1. (111)-oriented PtCu₃ surface [Pm-3m, No. 221], 4.3 Å film: PBEsol work function 5.10 eV